rhombohedral K₃Tl₃VBr₈ (#166) | r2SCAN+SOC | local orbital moment on V for spin quantisation along the c axis -0.012 Bohr magnetons | μ_orb of V (spins ∥ a) -0.014 Bohr magnetons
PdAu4Zn3 (I4/mmm) | r²SCAN | bulk elastic modulus 145 GPa
orthorhombic Sr₂BiFeO₅ (#36) | r2SCAN+U | number of 6s electrons per bismuth atom in filled states 1.7 | VBM-referenced center of mass of the occupied Bi 6s partial DOS -8.38 eV | number of 6p electrons per bismuth atom in filled states 1.5 | VBM-referenced center of mass of the occupied Bi 6p partial DOS -3.42 eV | number of 3d electrons per iron atom in filled states 5.8 | VBM-referenced center of mass of the occupied Fe 3d partial DOS -5.32 eV
SrMg2Br6 (P-31m) | r2SCAN+rVV10 shifted to the HSE06 gap | energy at which direct absorption first reaches 1 per micrometre 5.57 eV | theoretical absorption onset relative to the band gap 0.09 eV | energy at which direct absorption first reaches 10 per micrometre 6.24 eV | α_dir(589 nm) 0.00 per μm | ideal solar cell efficiency η (thickness L = 0.5 μm, direct absorption) 0.0 %
triclinic AgFe₂I₂Br₆ (#2) | r2SCAN+U+rVV10 | m_e* 0.36 m0
orthorhombic Sr₂CuSbP (#36) | r2SCAN+rVV10 | free-carrier plasma frequency 2.61 eV | √⟨v_F²⟩ 4.34 ×10⁵ m/s | electrical resistivity times electron MFP 35.3 ×10⁻¹⁶ Ω m² | lowest Drude plasma frequency 0.42 eV | largest principal value of ω_p 4.02 eV | product of bulk resistivity and mean free path (ρ_0λ) along the optimal axis 16.7 ×10⁻¹⁶ Ω m²
trigonal Li₃LaBi₂ (#164) | r²SCAN | energy separation ΔE to the next valence band 0.05 eV
cubic Rb₂CeTeO₆ (#225) | r²SCAN | energy above the convex hull 0.0 meV atom⁻¹ | cohesive energy 4.68 eV per atom | theoretical density 5.97 g/cm³ | formation energy E_f calculated with spin–orbit coupling (SOC) -2.198 eV per atom
tetragonal Rh₄Ir₄Pt₅ (#87) | r²SCAN | 450 nm reflectance 76 % | 550 nm reflectance 79 % | 633 nm reflectance 80 % | 650 nm reflectance 80 %
La2AlSi (Amm2) | r²SCAN | bulk elastic modulus 57 GPa
orthorhombic Rb₂GdF₅ (#62) | r²SCAN | magnitude of C_Q(Gd) 341 MHz | Gd NQR frequency ν_NQR (highest line) 174 MHz
La8Zn2Al (C2/m) | r²SCAN | product of resistivity and electron mean free path along the least favourable axis 34.6 ×10⁻¹⁶ Ω m²
trigonal LaScZn₂Ga₂ (#164) | r²SCAN | formation energy per atom -0.63 eV per atom
tetragonal LaIn₂Sb (#123) | r2SCAN+rVV10 | ratio of absorption cross-section to particle volume for a small sphere suspended in water at wavelengths of 400 to 700 nm 18 μm²/μm³ | ratio of absorption cross-section to particle volume for a small sphere suspended in water at wavelengths of 700 to 1350 nm 3.2 μm²/μm³
orthorhombic Cs₂LiHfSb₂ (#72) | r2SCAN+rVV10 | magnitude of the Hf spin magnetic moment with spin-orbit coupling 0.52 Bohr magnetons
TaNb2Al2 (P4/mbm) | r²SCAN | formation energy per atom -0.34 eV per atom